Calculated properties

| Formula | Space group | System | Method | Average outward displacement of the defect's nearest neighbors [angstrom] | Largest displacement magnitude among host-lattice atoms [angstrom] |
|---|---|---|---|---|---|
| Cu2GaAlSe4 | I-4 | neutral Al vacancy, 40-atom cell | LDA | -0.193 | 0.193 |
| wurtzite AlP | - | neutral Al-site vacancy, 48-atom host supercell | PBEsol | -0.118 | 0.133 |
| ordered CdS0.5Se0.5 | P4/mmm | neutral S on the Se site, 32-atom host supercell | PBEsol | -0.054 | 0.056 |
| ordered Sc0.6In0.4N | C2/m | neutral N-site vacancy (site 1 of 3), 30-atom host supercell | PBEsol | 0.048 | 0.149 |
| PbTiSb2 | R3m | neutral Pb vacancy, 28-atom cell | PBE | -0.395 | 0.692 |
| ordered Ba0.5Sr0.5F2 | Pmn2_1 | neutral Sr-site vacancy, 24-atom host supercell | PBE | 0.244 | 0.498 |
| niobium titanium silicide NbTi3Si4 | Pmmm | neutral Si on the Ti site (site 2 of 3), 32-atom host supercell | PBE | 0.029 | 0.278 |
| Al2Zr4CN | P-3m1 | neutral Zr on the Al site, 32-atom host supercell | PBEsol | 0.017 | 0.088 |
| ordered Al0.25In0.75P | P-43m | neutral P on the In site, 32-atom host supercell | PBE | -0.100 | 0.103 |
| ZnSiO3 | P-1 | neutral Zn-site vacancy, 30-atom host supercell | PBEsol | 0.121 | 0.259 |
| ordered Mg0.5Zn0.5O | R-3m | neutral Mg on the Zn site, 52-atom host supercell | PBEsol | -0.021 | 0.022 |
| CsCl-type CsI | Pm-3m | neutral I-site vacancy, 32-atom host supercell | PBE | 0.011 | 0.034 |